DFT results

crystal; symmetry; case; functional; result
FrScSe2; P63/mmc; (11-20) surface, 8.0 Å film; hybrid DFT (HSE06); "⟨d_NN⟩ 2.853 Å; film thickness t from the outermost nuclear positions 7.578 Å; minimum distance between any two atoms 2.556 Å"
NbHf₂Sb; P4/mmm, No. 123; substitutional Zr on the Nb site, 1/8 substitution; r²SCAN+SOC; near-Fermi-level density of states (DOS, window half-width ≈ 0.4 eV) 0.657 states/eV per atom